DFT results

1. Mg2SnSiN4 [Pm]: PBEsol (remark: doubtful: it includes the strain energy of another functional's geometry) formation energy referenced to the P3m1 phases of MgSiN2 and MgSnN2 -6.169 meV per atom